Calculated properties

formula; system; functional; remark; χ (bulk CBM, P⁺ surface) [eV]; χ (bulk CBM, P⁻ surface) [eV]
Pca2_1 Hf₀.₅Zr₀.₅O₂ (011) slab in vacuum (6 cation layers); polar axis [001], Hf planes alternating with Zr planes, adsorbed F⁻ (positive face) and F on O sites (negative face), each at a coverage of 1 per 37 Å²; HSE06 on r2SCAN+rVV10 geometries; "not checked against measurements; the k-mesh can miss a band edge"; 3.66; 1.63